{"compound": "AlGaN2", "space_group": "R3m", "method": "optB88-vdW", "calculated band gap E_g [eV]": 2.5}
{"compound": "Mg2TeS", "space_group": "P-4m2", "method": "HSE", "calculated band gap E_g [eV]": 2.5}
{"compound": "GaV2C", "space_group": "R3m", "method": "rev-vdW-DF2", "formation energy per atom [eV per atom]": -0.5}
{"compound": "CuSiAsTe", "space_group": "R3m", "method": "GGA-PBEsol", "average volume per atom [Å^3/atom]": 23}